1. the gas-phase dissociative electron attachment e⁻ + Rh(CO)(NH3) → Rh(CO)⁻ + NH3: B2GP-PLYP-D3(BJ)//ωB97X-D3(BJ) (remark: not checked against measurements) reaction threshold energy from thermochemistry at 0 K -0.15 eV